Computed values

BaIn4Ge2 (P42/mnm), Si substituting for Ge, 1 in 8 by DFT (PBEsol) → substitutional energy 0.40 eV